First-principles data

According to PET-MAD-S 1.6+D3(BJ) (machine-learned potential), a 2D sheet of rhombohedral Te$_2$As$_2$Se (space group R-3m, no. 166) (3-layer slab) has a cleavage energy of 0.38 J/m2.
According to rVV10, a 2D sheet of orthorhombic Pd$_2$Se$_3$ (space group Cmcm, no. 63) (1-layer) has a cleavage energy of 0.42 J/m2.